Simulation summary

| Formula | Symmetry | System | Method | Remark | Result |
|---|---|---|---|---|---|
| InGaZnO4 (IGZO) | P2/m | Sn–vacancy defect pair (SnGa–VZn), host with row-type Ga–Zn order, defect in charge state q = -1 | DFT (r2SCAN) | - | q_Bader(Zn) for one atom 4.3 Å from the defect center 1.33 e; q_Bader(Ga) for one atom 4.3 Å from the defect center 1.93 e |
| hydroxylated (0001) surface of wurtzite ZnO with 5.6 bridging OH groups per nm² | - | surface Zn atom (bonded to 4 O; 1.2 Å below the adsorbate-free surface's top heavy atom; one of 3 alike) beside reacted SiCl4 (split into Cl3Si (on O) and Cl (on Zn)), surface concentration Γ = 0.92 nm⁻² | r2SCAN on r2SCAN+rVV10 geometries | the slab has an unscreened polarization field; other products may be lower | ground-state Bader charge of Zn 1.30 e; Bader atomic charge q(Zn) in the core-hole final state, hole charge counted 1.87 e; spread of initial-state Zn 2p3/2 binding-energy shifts over like sites (maximum minus minimum) 0.29 eV |